{"compound": "Ca-Ag-Al compound CaAgAl6", "space_group": "P4/mmm, No. 123", "system": "neutral Al_Ca defect, 32-atom host supercell", "method": "GGA-PBEsol", "density of states N(E) averaged over approximately EF ± 0.4 eV [states/eV per atom]": 0.286}
{"compound": "Sc-Zn-In compound ScZnIn", "space_group": "P-62m, No. 189", "system": "(10-10)-oriented surface, d_slab = 13.1 Å", "method": "r²SCAN", "work function [eV]": 4.0}
{"compound": "NaO3", "space_group": "Imm2", "system": "(110) surface, 13.4 Å film", "method": "HSE", "remark": "doubtful: it includes the strain energy of another functional's geometry", "E_surf [J m-2]": 0.0}
{"compound": "zirconium tantalum aluminum carbide (Zr3TaAl2C2)", "space_group": "Cm, No. 8", "method": "SevenNet-0 (machine-learned potential)", "E_form [eV/atom]": -0.7}
{"compound": "L12 NbRu3", "space_group": "Pm-3m, No. 221", "system": "Zr_Ru defect, site fraction 1/24", "method": "r²SCAN", "unit-cell parameter a [Å]": 3.897, "mean dopant-site bond length (CN = 12) [Å]": 2.853, "relative variation of the volume per atom [%]": 1.938}
{"compound": "HfTaC2", "space_group": "R-3m", "system": "neutral Hf vacancy, 28-atom cell, from the pure elements", "method": "PET-OMat-S (machine-learned potential)", "formation enthalpy [eV]": 5.8}
{"compound": "Sr-Mg-Pd-Sn compound SrMgPd4Sn2", "space_group": "R-3m, No. 166", "system": "(11-20)-oriented surface, d_slab = 6.8 Å", "method": "HSE", "remark": "doubtful", "density of states N(E) averaged over approximately EF ± 0.2 eV [states/eV per atom]": 0.336}
{"compound": "Ba-Zn-In compound BaZnIn3", "space_group": "I4mm, No. 107", "system": "neutral V_Ba defect, 25-atom cell, μi = μi(pure element)", "method": "GGA-PBEsol", "formation enthalpy [eV]": 3.3}
{"compound": "CaAg2SiSe4", "space_group": "I222", "system": "(100) surface, 7.0 Å film", "method": "HSE", "remark": "doubtful: the cells may differ in a second way, such as a distortion that only some of them made, so their differences needn't come from the stated change", "E_surf [J m-2]": 0.2}
{"compound": "Sc-Rh-In compound Sc3Rh2In3", "space_group": "P-62m, No. 189", "system": "Ru_Rh defect, site fraction 1/6", "method": "rev-vdW-DF2", "density of states N(E) averaged over approximately EF ± 0.4 eV [states/eV per atom]": 0.654}
{"compound": "LaScPd6", "space_group": "P4/mmm", "system": "neutral Sc vacancy, 32-atom cell", "method": "r²SCAN-L", "density of states N(E) averaged over approximately EF ± 0.4 eV [states/eV per atom]": 0.655}
{"compound": "gallium manganese tungsten oxide (Ga2MnWO8)", "space_group": "Cmmm, No. 65", "system": "neutral V_O defect (next to 2 Ga and 1 W), 24-atom cell, μi = μi(pure element)", "method": "N12", "remark": "doubtful: it includes the strain energy of another functional's geometry", "formation enthalpy [eV]": 4.0}
{"compound": "AgSn2TeSe3", "space_group": "R-3m, No. 166", "system": "neutral Sn_Te defect, 28-atom cell, μi = μi(pure element)", "method": "PBEsol+D3(BJ)", "remark": "doubtful: it includes the strain energy of another functional's geometry", "formation enthalpy [eV]": 0.6}
{"compound": "gallium aluminum phosphide (GaAl2P3)", "space_group": "P31m, No. 157", "system": "(10-10)-oriented surface, d_slab = 5.8 Å", "method": "optB88-vdW", "ionization energy [eV]": 6.0}
{"compound": "Cu-Zn compound Cu7Zn2", "space_group": "P-62m, No. 189", "system": "(10-10)-oriented surface, d_slab = 18.0 Å", "method": "HSE", "remark": "doubtful: it includes the strain energy of another functional's geometry", "E_surf [J m-2]": 1.2}
{"compound": "YPt2Ge2", "space_group": "P4/nmm", "method": "SevenNet-l3i5 (machine-learned potential)", "remark": "doubtful: it relaxed to a cell whose proportions differ from the given one's by over 8%", "V/N [Å³ per atom]": 19}
{"compound": "Hf8C3N3S2", "space_group": "P-3m1, No. 164", "system": "neutral V_C defect (site 1 of 2), 48-atom cell, μi = μi(pure element)", "method": "r²SCAN", "remark": "doubtful", "formation enthalpy [eV]": 1.7}
{"compound": "Ga2Te5", "space_group": "C2/m", "system": "sheet, 1 layer", "method": "HSE06+D3", "cleaving energy [J m-2]": 0.2}
{"compound": "ordered HgS0.25Se0.5Te0.25", "space_group": "Pmm2, No. 25", "system": "P_Se defect, site fraction 1/8", "method": "GGA-PBEsol", "substitution energy [eV]": 1.0}
{"compound": "tantalum tin platinum selenide (TaSnPt2Se8)", "space_group": "Pm, No. 6", "method": "rVV10", "density of states N(E) averaged over approximately EF ± 0.4 eV [states/eV per atom]": 0.299}
{"compound": "PbO (lead(II) oxide)", "space_group": "P6_3mc, No. 186", "system": "2D sheet, 4L", "method": "TASK", "average electron effective mass [m₀]": 0.59}
{"compound": "NpAsS", "space_group": "P4/nmm, No. 129", "system": "(100)-oriented surface, d_slab = 3.8 Å", "method": "r²SCAN", "E_surf [J m-2]": 0.7}
{"compound": "titanium nickel silicide (Ti3Ni2Si4)", "space_group": "C2/m, No. 12", "system": "(001)-oriented surface, d_slab = 20.4 Å", "method": "r²SCAN", "density of states N(E) averaged over approximately EF ± 0.2 eV [states/eV per atom]": 0.497}
{"compound": "La-Co-Au compound La5CoAu2", "space_group": "Pbam, No. 55", "method": "MVS", "theoretical energy band gap [eV]": 0.0}